Computed values

CrNaO2 in C2/m, (001)-plane biaxial strain: -3% | DFT-LDA | magnetic moment 0.00 μB/atom
MnPTe3 in C2 | rev-vdW-DF2 | magnetic moment 0.01 μB/atom
AlCMn3 in Pm-3m, [110] axis strained by -2.4%, remaining dimensions unchanged | DFT (PBEsol) | magnetic moment 0.77 μB/atom [observed: unstrained AlCMn3 (cubic perovskite, Pm-3m): saturation moment per atom 0.75 μB]
Mn2OSe in R-3m, at 10 GPa | DFT (PBE) | magnetic moment 1.91 μB/atom